Calculated properties

compound, system, functional, remark, result
non-crystalline HfO2 with 6.7 surface OH groups per square nanometer, "reaction C8H17S* + H* → OctSH at a full inhibitor layer of 1-octanethiol (bound by OctSH + OH* → C8H17S* + H2O; 4.2 per nm²), simulation cell cross-section 1.19 nm²", transition-state theory on r2SCAN+rVV10, this method missed its lab check on layers' densities and losses; one patch of a glass that a learned potential made; the loss may only thin the layer, "log₁₀ of the net reaction rate per surface site (s⁻¹) at 150 °C, side reactions ignored 3.5; log₁₀ of the net reaction rate per surface site (s⁻¹) at 250 °C, side reactions ignored 6.7; log₁₀ of the net reaction rate per surface site (s⁻¹) at 350 °C, side reactions ignored 8.7; log₁₀ of the net reaction rate per surface site (s⁻¹) at 450 °C, side reactions ignored 9.8"
clean W(110) surface, "HfCl4 adsorbed on a full inhibitor layer of phenylphosphonic acid (bound by PhPO3H2 → PC6H6O3* + ½ H2; 2.0 per nm²), simulation cell cross-section 1.48 nm²", r2SCAN+rVV10, not checked against measurements, "molecular adsorption energy, E(surface + molecule) − E(surface) − E(molecule) -1.51 eV"
"TiN(111) capped by 1 ML O in the next-layer N positions, with one in three O bearing H", "bis(acetylacetonato)dioxomolybdenum adsorbed, simulation cell cross-section 1.62 nm²", transition-state theory on rev-vdW-DF2//r2SCAN+rVV10, not checked against measurements; includes a rearrangement of the surface, "E_a(molecular desorption, 250 °C) in the Arrhenius rate law 1.25 eV; base-10 logarithm of the rate constant for desorption of the intact molecule in s⁻¹ at 150 °C 5.6; base-10 logarithm of the rate constant for desorption of the intact molecule in s⁻¹ at 250 °C 8.5; base-10 logarithm of the rate constant for desorption of the intact molecule in s⁻¹ at 350 °C 10.4; base-10 logarithm of the rate constant for desorption of the intact molecule in s⁻¹ at 450 °C 11.8"
clean Cu(111) surface, "reaction Co(CO)3(NO) → Co(CO)2(NO)* + CO* at a full inhibitor layer of butanethiol (bound by BuSH → C4H9S* + ½ H2; 6.1 per nm²), 1.48 nm² supercell, gas pressure 10 Pa", transition-state theory on r2SCAN+rVV10, "not checked against measurements; from a constrained structure, not a true saddle; the inhibitors move aside, over an unknown barrier; with estimated vibrations", log10 of the attempt frequency for reaction from the adsorbed state in s⁻¹ at 250 °C 12.5; log10 of the rate constant from the adsorbed state in s⁻¹ at 250 °C -21.4
clean Ru(0001) surface, "reaction [C4H9S]* + RuCpEt(CO)2 → [C4H9S]Ru(C5H5)Et(CO)* + CO (RuCpEt(CO)2 = dicarbonyl(cyclopentadienyl)(ethyl)ruthenium) at a full inhibitor layer of butanethiol (bound by BuSH → C4H9S* + ½ H2; 5.7 per nm²), less one molecule per cell,, 1.57 nm² supercell, gas pressure 10 Pa", transition-state theory on rev-vdW-DF2//r2SCAN+rVV10, "not checked against measurements; from a constrained structure, not a true saddle; the final products' energy is unknown; with estimated vibrations", "log₁₀ of the net reaction rate per surface site (s⁻¹) at 150 °C, side reactions ignored -31.7; log₁₀ of the net reaction rate per surface site (s⁻¹) at 250 °C, side reactions ignored -26.2; log₁₀ of the net reaction rate per surface site (s⁻¹) at 350 °C, side reactions ignored -22.5"
methyl-functionalized amorphous SiO2 (model of SiOCH) with 2.8 Si-CH3/nm² and 1.4 OH/nm², "bis(cyclopentadienyl)nickel adsorbed on a full inhibitor layer of (dimethylamino)trimethylsilane (bound by SiMe3(NMe2) + H* → SiC3H9* + C2H7N; 0.7 per nm²), 1.45 nm² supercell, gas pressure 10 Pa", transition-state theory on optB88-vdW//r2SCAN+rVV10, not checked against measurements; one patch of a glass that a learned potential made; the slab may have a lower form; with estimated vibrations, "common logarithm of the fraction of sites occupied by the intact molecule at equilibrium at 250 °C, disregarding reactions -5.7"
bare Pt(111), "reaction [C5H4N]* + MoO2Cl2 → Cl* + [C5H4N]MoO2Cl* at a full inhibitor layer of pyridine (bound by pyridine → C5H4N* + ½ H2; 4.2 per nm²), 1.67 nm² cell", optB88-vdW//r2SCAN+rVV10, "not checked against measurements; an unconfirmed saddle; the adsorbed precursor is ionized, so this holds only at about one per cell", ΔE‡ (from the adsorbed state) 1.97 eV
amorphous MoO3 with 4.1 OH/nm² (model of the native oxide on Mo), "reaction C2H5O* + H2 → EtOH + H* at a full inhibitor layer of ethanol (bound by EtOH + OH* → C2H5O* + H2O; 3.4 per nm²), 1.46 nm² supercell, gas pressure 10 Pa", transition-state theory on optB88-vdW//r2SCAN+rVV10, r2SCAN+rVV10 missed its lab check on layers' densities and losses; one patch of a glass that a learned potential made, "Arrhenius activation energy of the surface reaction starting from the adsorbed state at 250 °C 1.59 eV; log10 of the rate constant from the adsorbed state in s⁻¹ at 250 °C -4.5; base-10 logarithm of the reverse rate coefficient in s⁻¹ at 250 °C 13.0; base-10 logarithm of the reactive sticking coefficient, 250 °C -17.6"